Mn4InAl [Cmmm] by DFT-r2SCAN → lowest q = 0 optical phonon frequency ν_opt (minus sign if imaginary) 163.7 cm^-1